LaBiCu2O2Te2 (P4mm, No. 99), on the lattice of LaYCu2O2Te2 by MACE-MPA-0 (machine-learned potential) -> lowest zone-center optical phonon frequency (negative if imaginary) 29.77 cm-1